Relaxed structures from a DFT study of Zr in place of Hf at the 180° domain wall on (110) in polar orthorhombic (Pca21) HfO2

They can include metastable forms and reference structures, such as a clean host or a free molecule. Learned potentials proposed many of the starting structures, and made any amorphous part.

The defect with the wall at one place (Hf71O144Zr), relaxed in r2SCAN+rVV10:
216
Lattice="10.0866 0 0 5.0433 7.2485 0 -0.0003 -2.2164 32.4521" pbc="T T T"
O 2.19 2.002 0.072
O 7.233 2.002 0.072
Hf 7.621 3.916 0.719
Hf 12.665 3.916 0.719
Hf 2.373 0.136 0.841
Hf 7.416 0.136 0.841
O 4.533 2.908 1.034
O 9.576 2.908 1.034
O 6.264 5.588 1.022
O 11.308 5.588 1.022
O 8.782 5.636 1.12
O 13.826 5.636 1.12
O 3.703 0.578 2.448
O 8.746 0.578 2.448
O 6.946 3.276 2.523
O 11.989 3.276 2.523
O 1.187 0.599 2.627
O 6.23 0.599 2.627
Hf 4.992 6.062 2.746
Hf 10.036 6.063 2.746
Hf 5.017 2.301 2.897
Hf 10.061 2.301 2.897
O 4.387 4.237 3.421
O 9.43 4.237 3.421
O 6.884 5.735 3.767
O 11.928 5.735 3.767
Hf 2.488 0.445 4.312
Hf 7.531 0.445 4.312
Hf 7.545 3.938 4.436
Hf 12.588 3.938 4.437
O 3.755 2.106 4.624
O 8.799 2.106 4.624
O 6.278 2.22 4.699
O 11.322 2.22 4.699
O 9.373 6.655 4.654
O 14.416 6.655 4.654
O 1.808 -0.139 6.147
O 6.852 -0.139 6.147
O 3.757 4.295 6.102
O 8.8 4.295 6.102
O 6.277 4.409 6.177
O 11.32 4.409 6.177
Hf 5.024 2.578 6.364
Hf 10.067 2.578 6.364
Hf 5.01 6.071 6.488
Hf 10.053 6.071 6.488
O 4.363 0.78 7.034
O 9.407 0.78 7.034
O 6.908 2.279 7.38
O 11.952 2.279 7.38
Hf 7.54 4.215 7.904
Hf 12.583 4.215 7.904
Hf 2.471 0.453 8.054
Hf 7.515 0.453 8.054
O 8.753 5.916 8.174
O 13.796 5.916 8.174
O 4.424 3.24 8.277
O 9.467 3.24 8.277
O 6.225 5.937 8.353
O 11.269 5.937 8.352
O 1.218 0.879 9.681
O 6.262 0.879 9.68
O 3.744 0.928 9.779
O 8.787 0.928 9.779
O 7.055 3.608 9.766
O 12.099 3.608 9.766
Hf 9.939 6.379 9.959
Hf 14.982 6.379 9.96
Hf 5.1 2.599 10.081
Hf 10.144 2.599 10.082
O 4.713 4.513 10.728
O 9.756 4.513 10.728
O 7.886 6.105 10.865
O 12.929 6.105 10.865
Hf 2.455 0.769 11.513
Hf 7.499 0.769 11.512
Hf 7.703 4.239 11.633
Hf 12.746 4.239 11.633
O 0.499 -0.237 11.827
O 5.543 -0.237 11.827
O 3.812 2.441 11.815
O 8.855 2.442 11.815
O 6.338 2.489 11.912
O 11.381 2.489 11.912
O 6.371 4.681 13.236
O 11.415 4.681 13.236
O 3.131 0.129 13.318
O 8.175 0.129 13.317
O 8.889 4.702 13.422
O 13.932 4.702 13.422
Hf 5.086 2.917 13.537
Hf 10.129 2.917 13.537
Hf 5.058 -0.844 13.688
Hf 10.102 -0.844 13.688
O 5.695 1.09 14.213
O 10.738 1.09 14.213
O 3.2 2.584 14.564
O 8.244 2.585 14.564
Hf 7.588 4.548 15.105
Hf 12.633 4.548 15.104
Hf 2.531 0.795 15.233
Hf 7.576 0.795 15.232
O 1.28 -1.039 15.414
O 6.324 -1.039 15.413
O 5.751 3.503 15.441
O 10.795 3.503 15.441
O 3.8 -0.916 15.497
O 8.844 -0.917 15.497
O 11.367 1.147 16.9
O 6.324 1.15 16.898
O 8.27 3.975 16.925
O 13.313 3.972 16.924
O 3.802 1.255 17.004
O 8.847 1.256 17.003
Hf 5.067 -0.569 17.152
Hf 10.108 -0.57 17.157
Hf 5.066 2.929 17.28
Hf 10.11 2.931 17.279
O 5.745 4.872 17.795
O 10.788 4.874 17.797
O 3.231 -0.88 18.222
O 8.268 -0.879 18.215
Hf 2.542 1.07 18.725
Hf 7.592 1.072 18.724
Hf 7.584 4.569 18.855
Hf 12.63 4.568 18.852
O 6.326 2.743 19.002
O 11.368 2.741 19
O 5.757 0.027 19.07
O 10.792 0.019 19.078
O 3.806 2.859 19.108
O 8.849 2.86 19.107
O 6.323 4.915 20.516
O 11.373 4.9 20.517
O 3.214 0.511 20.555
O 8.271 0.506 20.552
O 8.84 5.019 20.631
O 13.889 5.03 20.627
Hf 5.064 3.205 20.775
Hf 10.106 3.199 20.776
Zr 5.067 -0.546 20.896
Hf 10.107 -0.545 20.904
O 5.755 1.411 21.418
O 10.789 1.402 21.418
O 3.231 2.896 21.838
O 8.272 2.894 21.84
Hf 12.63 4.841 22.348
Hf 7.583 4.843 22.351
Hf 2.54 1.097 22.479
Hf 7.587 1.096 22.48
O 1.279 -0.73 22.624
O 6.327 -0.731 22.632
O 3.797 -0.614 22.741
O 8.847 -0.615 22.733
O 5.749 3.797 22.699
O 10.794 3.792 22.7
O 6.325 1.44 24.143
O 11.367 1.438 24.144
O 8.845 1.556 24.249
O 8.271 4.28 24.173
O 13.314 4.281 24.173
O 3.801 1.557 24.251
Hf 5.061 -0.271 24.399
Hf 10.104 -0.272 24.398
Hf 5.063 3.229 24.525
Hf 10.107 3.229 24.525
O 5.745 5.178 25.035
O 10.786 5.178 25.036
O 3.22 -0.573 25.458
O 8.263 -0.573 25.454
Hf 2.541 1.369 25.972
Hf 7.585 1.369 25.971
Hf 7.585 4.868 26.095
Hf 12.628 4.869 26.094
O 6.321 3.043 26.246
O 11.364 3.043 26.246
O 5.746 0.326 26.326
O 10.789 0.325 26.327
O 3.799 3.152 26.35
O 8.842 3.151 26.35
O 3.228 0.797 27.811
O 8.271 0.796 27.81
O 6.321 5.215 27.754
O 11.364 5.215 27.754
O 8.843 5.338 27.838
O 13.886 5.338 27.837
Hf 5.051 3.504 28.018
Hf 10.094 3.504 28.018
Hf 5.065 -0.249 28.147
Hf 10.108 -0.249 28.147
O 5.72 1.714 28.686
O 10.764 1.714 28.687
O 8.215 3.208 29.039
O 13.258 3.209 29.038
Hf 7.578 5.142 29.563
Hf 12.621 5.142 29.563
Hf 2.562 1.382 29.714
Hf 7.605 1.382 29.714
O 1.322 -0.403 29.83
O 6.365 -0.403 29.83
O 5.651 4.17 29.933
O 10.694 4.169 29.934
O 3.848 -0.382 30.016
O 8.891 -0.382 30.016
O 3.815 1.81 31.34
O 8.858 1.81 31.34
O 6.332 1.857 31.437
O 11.375 1.857 31.438
O 8.062 4.536 31.425
O 13.105 4.536 31.425
Hf 5.18 0.06 31.619
Hf 10.223 0.06 31.619
Hf 4.976 3.529 31.739
Hf 10.019 3.529 31.739
O 0.319 -1.806 32.387
O 5.362 -1.806 32.387

The defect with the wall at one place (Hf71O144Zr), relaxed in r2SCAN+rVV10:
216
Lattice="10.0866 0 0 5.0433 7.2485 0 -0.0003 -2.2164 32.4521" pbc="T T T"
O 2.248 2.006 0.063
O 7.291 2.007 0.063
Hf 7.678 3.92 0.711
Hf 12.721 3.919 0.711
Hf 2.43 0.14 0.831
Hf 7.473 0.14 0.831
O 4.591 2.913 1.025
O 9.634 2.913 1.025
O 6.321 5.592 1.013
O 11.365 5.591 1.013
O 8.838 5.639 1.11
O 13.882 5.639 1.11
O 3.762 0.582 2.434
O 8.805 0.582 2.434
O 7.002 3.279 2.516
O 12.045 3.279 2.516
O 1.244 0.603 2.62
O 6.287 0.603 2.62
Hf 5.047 6.067 2.736
Hf 10.091 6.067 2.736
Hf 5.074 2.306 2.887
Hf 10.118 2.306 2.886
O 4.438 4.24 3.411
O 9.481 4.24 3.41
O 6.933 5.735 3.763
O 11.976 5.734 3.762
Hf 2.545 0.449 4.303
Hf 7.587 0.449 4.302
Hf 7.601 3.945 4.431
Hf 12.645 3.945 4.431
O 3.809 2.111 4.612
O 8.853 2.111 4.611
O 9.425 6.653 4.639
O 14.467 6.653 4.64
O 6.332 2.233 4.696
O 11.376 2.234 4.696
O 1.863 -0.124 6.123
O 6.906 -0.126 6.123
O 3.81 4.296 6.099
O 8.852 4.3 6.096
O 6.329 4.406 6.202
O 11.374 4.405 6.202
Hf 5.068 2.58 6.355
Hf 10.11 2.581 6.351
Hf 5.067 6.081 6.478
Hf 10.11 6.079 6.478
O 4.388 0.773 6.994
O 9.432 0.775 6.995
O 6.909 2.271 7.414
O 11.945 2.27 7.421
Hf 7.584 4.222 7.923
Hf 12.634 4.22 7.923
Hf 2.549 0.47 8.053
Hf 7.589 0.469 8.051
O 8.85 5.893 8.201
O 13.895 5.891 8.198
O 4.384 3.169 8.276
O 9.42 3.177 8.269
O 6.327 6.009 8.305
O 11.37 6.009 8.306
O 3.809 0.816 9.715
O 8.846 0.801 9.715
O 1.293 0.92 9.83
O 6.33 0.931 9.825
O 6.907 3.656 9.75
O 11.962 3.661 9.754
Hf 5.07 6.348 9.975
Hf 10.112 6.355 9.973
Hf 5.069 2.605 10.102
Zr 10.109 2.604 10.094
O 4.388 4.552 10.617
O 9.421 4.561 10.617
O 6.904 6.044 11.039
O 11.945 6.046 11.037
Hf 2.55 0.744 11.549
Hf 7.59 0.741 11.547
Hf 7.589 4.246 11.678
Hf 12.636 4.246 11.678
O 3.811 2.42 11.822
O 8.85 2.419 11.831
O 4.384 -0.302 11.898
O 9.425 -0.306 11.899
O 6.33 2.535 11.932
O 11.38 2.536 11.94
O 8.851 4.59 13.342
O 13.895 4.588 13.343
O 1.862 0.181 13.372
O 6.905 0.182 13.371
O 6.331 4.706 13.448
O 11.374 4.707 13.448
Hf 5.072 2.878 13.597
Hf 10.115 2.878 13.597
Hf 5.069 -0.87 13.723
Hf 10.112 -0.87 13.724
O 4.388 1.08 14.234
O 9.433 1.079 14.235
O 6.913 2.577 14.653
O 11.956 2.577 14.656
Hf 7.591 4.519 15.17
Hf 12.634 4.518 15.171
Hf 2.548 0.77 15.293
Hf 7.592 0.77 15.293
O 3.812 -1.056 15.445
O 13.898 6.193 15.445
O 1.291 -0.948 15.549
O 6.334 -0.947 15.548
O 4.387 3.475 15.525
O 9.43 3.476 15.525
O 3.812 1.116 16.952
O 8.856 1.116 16.952
O 6.333 1.239 17.036
O 11.376 1.239 17.037
O 6.905 3.946 17.009
O 11.948 3.946 17.009
Hf 5.082 -0.595 17.216
Hf 10.125 -0.595 17.216
Hf 5.068 2.9 17.345
Hf 10.111 2.901 17.345
O 4.413 4.864 17.885
O 9.456 4.864 17.885
O 1.918 -0.89 18.237
O 6.961 -0.89 18.237
Hf 2.555 1.044 18.761
Hf 7.598 1.044 18.761
Hf 7.571 4.532 18.912
Hf 12.614 4.532 18.913
O 3.768 2.747 19.028
O 8.811 2.747 19.028
O 4.482 0.071 19.132
O 9.525 0.071 19.132
O 6.285 2.768 19.214
O 11.328 2.768 19.214
O 6.318 4.96 20.538
O 11.361 4.96 20.538
O 2.071 0.437 20.623
O 7.114 0.437 20.623
O 8.845 5.007 20.636
O 13.888 5.007 20.636
Hf 4.953 3.209 20.817
Hf 9.996 3.21 20.817
Hf 5.157 -0.569 20.937
Hf 10.201 -0.569 20.937
O 4.771 1.344 21.586
O 9.814 1.344 21.585
O 7.943 2.936 21.722
O 12.987 2.936 21.722
Hf 7.555 4.85 22.369
Hf 12.599 4.85 22.369
Hf 2.717 1.07 22.491
Hf 7.76 1.07 22.491
O 3.869 -0.727 22.672
O 8.912 -0.727 22.672
O 5.601 3.841 22.684
O 10.644 3.841 22.684
O 1.351 -0.679 22.77
O 6.394 -0.679 22.77
O 6.43 1.512 24.098
O 11.473 1.511 24.098
O 8.231 4.209 24.174
O 13.274 4.21 24.174
O 3.903 1.533 24.277
O 8.946 1.533 24.277
Hf 5.141 -0.252 24.396
Hf 10.184 -0.252 24.396
Hf 5.116 3.234 24.547
Hf 10.159 3.234 24.547
O 5.746 5.17 25.071
O 10.789 5.17 25.071
O 3.249 -0.58 25.417
O 8.292 -0.58 25.417
Hf 2.602 1.378 25.962
Hf 7.645 1.378 25.962
Hf 7.631 4.871 26.087
Hf 12.674 4.871 26.087
O 5.803 0.339 26.304
O 10.847 0.339 26.304
O 6.378 3.04 26.274
O 11.421 3.04 26.274
O 3.854 3.154 26.349
O 8.898 3.154 26.349
O 3.282 0.794 27.797
O 8.325 0.795 27.797
O 6.376 5.229 27.752
O 11.419 5.229 27.752
O 8.899 5.343 27.827
O 13.943 5.343 27.827
Hf 5.109 3.511 28.014
Hf 10.153 3.511 28.014
Hf 5.123 -0.244 28.138
Hf 10.166 -0.244 28.138
O 5.77 1.714 28.684
O 10.813 1.714 28.684
O 8.268 3.212 29.03
O 13.311 3.212 29.03
Hf 7.637 5.148 29.554
Hf 12.68 5.148 29.554
Hf 2.618 1.386 29.704
Hf 7.662 1.386 29.704
O 1.38 -0.399 29.824
O 6.423 -0.399 29.824
O 5.708 4.173 29.927
O 10.752 4.173 29.927
O 3.908 -0.378 30.003
O 8.951 -0.378 30.003
O 3.871 1.813 31.331
O 8.915 1.813 31.33
O 6.389 1.861 31.429
O 11.433 1.861 31.429
O 8.121 4.541 31.416
O 13.164 4.541 31.416
Hf 5.238 0.064 31.609
Hf 10.281 0.064 31.609
Hf 5.032 3.533 31.732
Hf 10.075 3.533 31.731
O 0.377 -1.802 32.379
O 5.42 -1.802 32.378

The defect with the wall at one place (Hf71O144Zr), relaxed in r2SCAN+rVV10:
216
Lattice="10.0866 0 0 5.0433 7.2485 0 -0.0003 -2.2164 32.4521" pbc="T T T"
O 2.19 2.001 0.072
O 7.234 2.001 0.072
Hf 7.622 3.915 0.719
Hf 12.665 3.915 0.719
Hf 2.373 0.135 0.841
Hf 7.417 0.135 0.841
O 4.533 2.907 1.034
O 9.577 2.907 1.035
O 6.265 5.587 1.022
O 11.308 5.586 1.022
O 8.783 5.635 1.12
O 13.826 5.635 1.12
O 3.704 0.577 2.448
O 8.747 0.577 2.448
O 6.946 3.275 2.524
O 11.99 3.275 2.524
O 1.188 0.598 2.627
O 6.231 0.598 2.627
Hf 4.993 6.061 2.746
Hf 10.036 6.062 2.746
Hf 5.018 2.3 2.897
Hf 10.061 2.3 2.897
O 4.388 4.236 3.421
O 9.431 4.236 3.421
O 6.885 5.734 3.768
O 11.929 5.734 3.768
Hf 2.489 0.444 4.312
Hf 7.532 0.444 4.312
Hf 7.546 3.937 4.437
Hf 12.589 3.937 4.437
O 3.756 2.105 4.624
O 8.8 2.105 4.624
O 6.279 2.219 4.699
O 11.323 2.219 4.699
O 9.374 6.653 4.654
O 14.417 6.653 4.654
O 1.809 -0.14 6.147
O 6.853 -0.14 6.147
O 3.758 4.294 6.102
O 8.802 4.294 6.102
O 6.278 4.408 6.177
O 11.322 4.408 6.177
Hf 5.025 2.576 6.364
Hf 10.068 2.576 6.364
Hf 5.011 6.07 6.488
Hf 10.054 6.07 6.488
O 4.365 0.779 7.034
O 9.408 0.779 7.034
O 6.91 2.277 7.38
O 11.953 2.277 7.381
Hf 7.541 4.213 7.904
Hf 12.584 4.213 7.904
Hf 2.473 0.452 8.055
Hf 7.516 0.452 8.054
O 8.754 5.915 8.174
O 13.797 5.915 8.174
O 4.425 3.238 8.277
O 9.468 3.238 8.278
O 6.227 5.936 8.353
O 11.27 5.936 8.353
O 1.22 0.878 9.681
O 6.263 0.878 9.681
O 3.745 0.927 9.78
O 8.788 0.926 9.779
O 7.055 3.608 9.766
O 12.099 3.606 9.766
Hf 9.94 6.378 9.96
Hf 14.983 6.378 9.96
Hf 5.101 2.598 10.081
Hf 10.145 2.597 10.082
O 4.712 4.511 10.728
O 9.757 4.512 10.728
O 7.888 6.105 10.866
O 12.93 6.105 10.865
Hf 2.456 0.769 11.513
Hf 7.5 0.769 11.513
Hf 7.704 4.239 11.632
Hf 12.746 4.239 11.632
O 0.499 -0.238 11.827
O 5.543 -0.237 11.827
O 3.812 2.441 11.815
O 8.855 2.441 11.815
O 6.339 2.488 11.911
O 11.382 2.488 11.913
O 6.373 4.683 13.232
O 11.415 4.68 13.236
O 3.132 0.13 13.319
O 8.175 0.128 13.318
O 8.89 4.702 13.42
O 13.932 4.701 13.421
Hf 5.086 2.918 13.533
Hf 10.128 2.916 13.538
Hf 5.059 -0.843 13.689
Hf 10.102 -0.845 13.689
O 5.696 1.092 14.215
O 10.739 1.09 14.213
O 3.205 2.584 14.572
O 8.243 2.584 14.565
Hf 12.629 4.548 15.103
Hf 7.592 4.55 15.103
Hf 2.53 0.793 15.235
Hf 7.576 0.793 15.233
O 1.281 -1.039 15.414
O 6.322 -1.041 15.413
O 5.755 3.512 15.432
O 10.792 3.503 15.442
O 3.801 -0.917 15.498
O 8.844 -0.918 15.498
O 6.327 1.135 16.903
O 11.363 1.149 16.902
O 8.264 3.972 16.926
O 13.296 3.978 16.929
O 3.794 1.245 17.01
O 8.843 1.256 17.006
Hf 5.062 -0.573 17.161
Hf 10.107 -0.567 17.159
Zr 5.067 2.93 17.274
Hf 10.106 2.93 17.281
O 5.747 4.88 17.801
O 10.78 4.871 17.801
O 3.224 -0.881 18.222
O 8.269 -0.88 18.22
Hf 2.54 1.07 18.731
Hf 7.586 1.067 18.729
Hf 7.585 4.57 18.858
Hf 12.625 4.57 18.857
O 6.326 2.742 19.014
O 11.365 2.742 19.005
O 5.75 0.018 19.082
O 10.791 0.022 19.081
O 3.797 2.86 19.117
O 8.847 2.859 19.109
O 6.323 4.914 20.519
O 11.366 4.912 20.52
O 3.228 0.505 20.555
O 8.271 0.506 20.555
O 8.845 5.028 20.631
O 13.888 5.029 20.631
Hf 5.062 3.202 20.777
Hf 10.106 3.201 20.776
Hf 5.063 -0.545 20.906
Hf 10.106 -0.545 20.905
O 5.747 1.402 21.419
O 10.793 1.402 21.417
O 3.227 2.896 21.84
O 8.27 2.896 21.837
Hf 7.584 4.843 22.349
Hf 12.628 4.843 22.349
Hf 2.542 1.096 22.479
Hf 7.584 1.096 22.478
O 1.28 -0.731 22.625
O 6.323 -0.731 22.625
O 3.802 -0.615 22.736
O 8.845 -0.614 22.736
O 5.75 3.792 22.7
O 10.793 3.792 22.7
O 6.325 1.438 24.144
O 11.368 1.438 24.144
O 3.802 1.556 24.25
O 8.845 1.556 24.249
O 8.271 4.28 24.173
O 13.315 4.28 24.174
Hf 5.062 -0.272 24.399
Hf 10.105 -0.272 24.398
Hf 5.064 3.228 24.525
Hf 10.107 3.228 24.525
O 5.745 5.177 25.036
O 10.788 5.177 25.036
O 3.22 -0.574 25.456
O 8.264 -0.573 25.456
Hf 2.542 1.368 25.972
Hf 7.585 1.368 25.972
Hf 7.585 4.868 26.094
Hf 12.629 4.868 26.095
O 6.321 3.042 26.246
O 11.365 3.042 26.246
O 5.746 0.325 26.327
O 10.789 0.325 26.327
O 3.799 3.15 26.351
O 8.842 3.15 26.351
O 3.228 0.795 27.811
O 8.271 0.795 27.811
O 6.321 5.214 27.754
O 11.364 5.214 27.754
O 8.844 5.337 27.838
O 13.887 5.337 27.838
Hf 5.051 3.503 28.018
Hf 10.095 3.503 28.018
Hf 5.065 -0.25 28.148
Hf 10.109 -0.25 28.148
O 5.721 1.714 28.687
O 10.764 1.714 28.687
O 8.215 3.208 29.039
O 13.259 3.208 29.039
Hf 7.579 5.142 29.563
Hf 12.622 5.142 29.563
Hf 2.562 1.381 29.714
Hf 7.606 1.381 29.714
O 1.322 -0.404 29.831
O 6.366 -0.404 29.831
O 5.651 4.169 29.934
O 10.695 4.169 29.934
O 3.848 -0.383 30.017
O 8.891 -0.383 30.017
O 3.815 1.809 31.34
O 8.859 1.809 31.34
O 6.332 1.856 31.438
O 11.376 1.856 31.438
O 8.062 4.535 31.426
O 13.106 4.534 31.426
Hf 5.18 0.059 31.619
Hf 10.223 0.059 31.619
Hf 4.976 3.528 31.74
Hf 10.019 3.528 31.74
O 0.319 -1.807 32.388
O 5.363 -1.807 32.388

The defect with the wall at one place (Hf71O144Zr), relaxed in r2SCAN+rVV10:
216
Lattice="10.0866 0 0 5.0433 7.2485 0 -0.0003 -2.2164 32.4521" pbc="T T T"
O 2.191 2.002 0.073
O 7.235 2.002 0.073
Hf 7.622 3.915 0.72
Hf 12.665 3.915 0.72
Hf 2.373 0.135 0.84
Hf 7.417 0.135 0.84
O 4.535 2.908 1.035
O 9.578 2.909 1.035
O 6.265 5.587 1.022
O 11.308 5.587 1.022
O 8.782 5.634 1.12
O 13.826 5.634 1.12
O 3.706 0.578 2.443
O 8.749 0.578 2.443
O 6.946 3.275 2.526
O 11.99 3.274 2.526
O 1.188 0.598 2.629
O 6.231 0.598 2.629
Hf 4.992 6.061 2.745
Hf 10.035 6.062 2.745
Hf 5.018 2.301 2.896
Hf 10.062 2.302 2.897
O 4.383 4.235 3.422
O 9.426 4.235 3.423
O 6.877 5.73 3.771
O 11.921 5.729 3.771
Hf 2.489 0.445 4.31
Hf 7.532 0.445 4.31
Hf 7.546 3.939 4.441
Hf 12.589 3.94 4.441
O 3.754 2.106 4.623
O 8.797 2.107 4.623
O 9.369 6.647 4.649
O 14.412 6.647 4.649
O 6.276 2.229 4.705
O 11.319 2.229 4.705
O 1.809 -0.13 6.13
O 6.852 -0.13 6.13
O 3.753 4.293 6.113
O 8.796 4.293 6.113
O 6.276 4.401 6.21
O 11.319 4.401 6.21
Hf 5.014 2.576 6.365
Hf 10.057 2.576 6.365
Hf 5.012 6.074 6.487
Hf 10.055 6.074 6.487
O 4.339 0.769 7.004
O 9.383 0.769 7.004
O 6.861 2.27 7.417
O 11.904 2.27 7.418
Hf 7.534 4.214 7.933
Hf 12.577 4.214 7.934
Hf 2.493 0.463 8.056
Hf 7.536 0.463 8.055
O 8.798 5.887 8.212
O 13.841 5.887 8.211
O 4.33 3.169 8.29
O 9.373 3.169 8.291
O 6.275 5.995 8.308
O 11.318 5.995 8.309
O 3.755 0.811 9.716
O 8.798 0.81 9.716
O 1.233 0.933 9.799
O 6.276 0.933 9.798
O 6.848 3.641 9.772
O 11.892 3.64 9.772
Hf 5.025 6.348 9.98
Hf 10.068 6.349 9.98
Hf 5.012 2.594 10.109
Hf 10.055 2.594 10.11
O 4.357 4.558 10.65
O 9.401 4.558 10.65
O 6.906 6.053 10.997
O 11.948 6.052 10.998
Hf 2.498 0.737 11.525
Hf 7.542 0.737 11.524
Hf 7.515 4.227 11.675
Hf 12.557 4.226 11.676
O 3.711 2.441 11.793
O 8.754 2.441 11.792
O 4.426 -0.234 11.896
O 9.469 -0.236 11.895
O 6.229 2.461 11.976
O 11.272 2.461 11.978
O 6.263 4.656 13.298
O 11.304 4.653 13.301
O 2.013 0.132 13.387
O 7.057 0.13 13.386
O 8.789 4.701 13.399
O 13.831 4.701 13.398
Hf 4.897 2.904 13.575
Hf 9.939 2.903 13.581
Hf 0.057 -0.877 13.701
Hf 5.101 -0.875 13.701
O 9.752 1.037 14.347
O 4.717 1.04 14.35
O 2.845 2.631 14.487
O 7.883 2.631 14.488
Hf 7.501 4.547 15.133
Hf 12.541 4.544 15.133
Hf 2.659 0.766 15.255
Hf 7.702 0.762 15.253
O 3.811 -1.032 15.435
O 8.855 -1.034 15.436
O 10.582 3.537 15.448
O 5.541 3.551 15.441
O 1.294 -0.984 15.533
O 6.336 -0.988 15.532
O 6.376 1.195 16.86
O 11.413 1.209 16.858
O 8.166 3.903 16.941
O 13.199 3.907 16.942
O 3.84 1.219 17.044
O 8.888 1.229 17.043
Hf 5.083 -0.559 17.161
Hf 10.128 -0.553 17.16
Zr 5.065 2.931 17.307
Hf 10.1 2.931 17.312
O 5.697 4.874 17.843
O 10.73 4.865 17.84
O 3.199 -0.89 18.192
O 8.245 -0.89 18.19
Hf 2.543 1.075 18.729
Hf 7.59 1.072 18.729
Hf 7.576 4.57 18.861
Hf 12.615 4.57 18.858
O 6.328 2.736 19.05
O 11.365 2.736 19.038
O 5.75 0.03 19.066
O 10.79 0.034 19.065
O 3.795 2.859 19.127
O 8.845 2.858 19.12
O 3.224 0.499 20.55
O 6.322 4.926 20.526
O 11.364 4.923 20.526
O 8.267 0.499 20.55
O 8.844 5.03 20.63
O 13.887 5.031 20.63
Hf 5.064 3.206 20.783
Hf 10.107 3.205 20.782
Hf 5.065 -0.543 20.904
Hf 10.108 -0.543 20.904
O 5.74 1.398 21.425
O 10.786 1.398 21.422
O 3.223 2.896 21.841
O 8.266 2.895 21.839
Hf 7.586 4.845 22.35
Hf 12.629 4.845 22.35
Hf 2.542 1.096 22.478
Hf 7.584 1.096 22.478
O 1.281 -0.731 22.628
O 6.325 -0.731 22.628
O 3.805 -0.614 22.732
O 8.849 -0.613 22.732
O 5.752 3.793 22.703
O 10.795 3.792 22.703
O 6.327 1.439 24.145
O 11.371 1.439 24.145
O 3.803 1.556 24.249
O 8.846 1.556 24.248
O 8.273 4.281 24.174
O 13.317 4.282 24.174
Hf 5.063 -0.271 24.399
Hf 10.107 -0.271 24.398
Hf 5.065 3.229 24.527
Hf 10.108 3.229 24.527
O 5.745 5.178 25.037
O 10.789 5.178 25.037
O 3.221 -0.573 25.454
O 8.264 -0.573 25.454
Hf 2.543 1.368 25.972
Hf 7.587 1.369 25.972
Hf 7.586 4.869 26.094
Hf 12.63 4.869 26.095
O 6.322 3.043 26.247
O 11.366 3.043 26.247
O 5.747 0.326 26.327
O 10.79 0.326 26.327
O 3.8 3.15 26.351
O 8.843 3.15 26.351
O 3.229 0.795 27.811
O 8.272 0.796 27.811
O 6.322 5.215 27.755
O 11.365 5.215 27.755
O 8.845 5.338 27.837
O 13.888 5.338 27.837
Hf 5.053 3.504 28.018
Hf 10.096 3.504 28.018
Hf 5.066 -0.249 28.148
Hf 10.11 -0.249 28.148
O 5.721 1.714 28.687
O 10.765 1.714 28.687
O 8.216 3.208 29.039
O 13.26 3.208 29.039
Hf 7.58 5.142 29.563
Hf 12.623 5.142 29.563
Hf 2.563 1.382 29.714
Hf 7.606 1.382 29.714
O 1.323 -0.403 29.831
O 6.367 -0.403 29.831
O 5.652 4.169 29.934
O 10.696 4.169 29.934
O 3.849 -0.383 30.017
O 8.892 -0.383 30.016
O 3.815 1.809 31.341
O 8.859 1.809 31.341
O 6.333 1.857 31.438
O 11.376 1.857 31.438
O 8.064 4.536 31.425
O 13.107 4.535 31.425
Hf 5.181 0.059 31.619
Hf 10.224 0.059 31.619
Hf 4.976 3.528 31.739
Hf 10.02 3.529 31.739
O 0.32 -1.807 32.387
O 5.364 -1.807 32.387
